Calculations on LaZrSbO6 [No. 149] with r²SCAN+D3(BJ)-ATM yield a calculated bandgap of 3.99 eV. With HSE06, we obtain for the (010) surface of Ca2Cu2Si [C2/c] (11.0 Å film) a calculated bandgap of 0.00 eV. Calculations on ZrTiTa2Sn2Te12 [No. 1] with r²SCAN+rVV10 yield a calculated bandgap of 0.00 eV. Calculations on the (11-20) Rh2Co3Ni surface [No. 156] (3.9 Å film) with PBEsol yield a calculated bandgap of 0.00 eV. Calculations on Pd3PtO2Cl4 [No. 12] with HSE06 yield a calculated bandgap of 2.27 eV. Calculations on the (001) Mg2NF surface [No. 141] (7.5 Å film) with HSE06 yield a calculated bandgap of 2.84 eV. With PBEsol, we obtain for the (010) surface of Sc5AlN6 [Cmmm] (13.2 Å film) (remark: doubtful: the gap is so narrow that the bands may be crossed or inverted) a calculated bandgap of 0.04 eV. Calculations on the (11-20) Ti2AlC surface [No. 160] (9.1 Å film) with HSE06 yield a calculated bandgap of 0.00 eV. When bulk Ti2AlC (MAX phase, P63/mmc) is measured, the band gap is 0 eV (a metal, no gap).